Computed values

LiCdPS₄ (space group I4̄) / DFT-r2SCAN / formation energy -0.78 eV/atom
Zr2NbCo2 (space group Immm) / DFT-HSE06 (remark: without LO-TO splitting) / ω_max(Γ) 252 cm⁻¹